* α-Si3N4 [P31c], Bi on Si's site, on the 6c site with 4 N neighbours at a mean 1.74 Å: r²SCAN Bi local moment for q = -4 (PAW sphere) 0.31 μ_B